Calculated properties

* SrAl2Ge2O8 (space group P-3): WC computed lowest direct band-gap energy E_dir 4.024 eV
* MgY2SnO6 (space group R-3): r2SCAN computed lowest direct band-gap energy E_dir 5.022 eV
* Ba2ScAuO4 (space group P4/mmm): HSE06 computed lowest direct band-gap energy E_dir 3.140 eV
* B1 cadmium sulfide: SCAN0 computed lowest direct band-gap energy E_dir 3.749 eV [experimental value: CdS (greenockite, P63mc): band gap = 2.4 eV]
* CsNaCdS2 (space group I-4m2): r²SCANh computed lowest direct band-gap energy E_dir 2.799 eV
* ilmenite-type zinc metasilicate, -1.5% [1-100] uniaxial strain: PBEsol computed lowest direct band-gap energy E_dir 4.108 eV
* ordered Mg0.2Hg0.8Se0.2Te0.8 (space group Imm2), under 4 GPa: LC-ωPBE computed lowest direct band-gap energy E_dir 4.900 eV
* cristobalite-type boron arsenate, (110) plane strained biaxially by -2.4%: r2SCAN computed lowest direct band-gap energy E_dir 5.792 eV
* BaCu2HfS4 (space group I222), -1.2% [100] uniaxial strain: evGW0@r²SCAN computed lowest direct band-gap energy E_dir 2.742 eV
* ordered GeSe0.5Te0.5 (space group R3m), (0001) plane strained biaxially by +1%: HSE06 computed lowest direct band-gap energy E_dir 1.420 eV
* Na2Ga2OSe3 (space group C2): HLE16 computed lowest direct band-gap energy E_dir 2.817 eV
* SiHF3 (trifluorosilane) (space group Cmc21), under 3 GPa: DD-r²SCANH computed lowest direct band-gap energy E_dir 13.78 eV
* Sr2AuP (space group R3m): HSE06 computed lowest direct band-gap energy E_dir 1.052 eV
* ordered Mg0.75Zn0.25Te (space group P-43m), (111) in-plane biaxial strain of +4.5%, no out-of-plane cell relaxation: HISS computed lowest direct band-gap energy E_dir 2.633 eV
* chalcopyrite zinc silicon arsenide: DD-RSH-CAM computed lowest direct band-gap energy E_dir 1.726 eV [experimental value: smallest direct gap = 2.13 eV (chalcopyrite, 300 K, A transition, pseudodirect material)]
* SiSSe (space group Cmmm), under 4 GPa: optPBE-vdW computed lowest direct band-gap energy E_dir 1.888 eV
* α-strontium metasilicate: DD-r²SCANH computed lowest direct band-gap energy E_dir 8.656 eV
* SbP3O4F4 (space group P1), lattice parameters set to SbAs3O4F4 values: HSE06+D3(BJ) computed lowest direct band-gap energy E_dir 4.721 eV
* Al3As2Bi (space group P3m1), lattice parameters set to Al3As2Sb values: r²SCAN0 computed lowest direct band-gap energy E_dir 1.732 eV
* half-Heusler TiPtGe (space group F-43m), +0.8% biaxial strain in the (001) plane: HSE06 computed lowest direct band-gap energy E_dir 2.567 eV, E(ε) − E(0) 1.560 meV atom⁻¹, average in-plane stress (tensile positive) 1.670 GPa
* InHSe (space group P-1): HSE06+D3(BJ) computed lowest direct band-gap energy E_dir 2.259 eV
* Cd2Zn4S2TeSe3 (space group C2), lattice parameters set to Mg2Zn4S2TeSe3 values: MGGAC computed lowest direct band-gap energy E_dir 2.193 eV
* In2Ga3P5 (space group R3m): r²SCAN50 computed lowest direct band-gap energy E_dir 4.035 eV [experimental value: Ga0.6In0.4P (alloy, F-43m): optical gap = 1.85 eV (approximate, 3.5-4 nm film made by ion implantation on GaP(111), optical absorption)]
* Rb5KO2Te (space group P4/mmm): HSE06 computed lowest direct band-gap energy E_dir 1.196 eV